DFT results

| Formula | Symmetry | Functional | Net moment [μB/atom] |
|---|---|---|---|
| KCuO | I41/acd | DFT-HSE06 | 0.00 |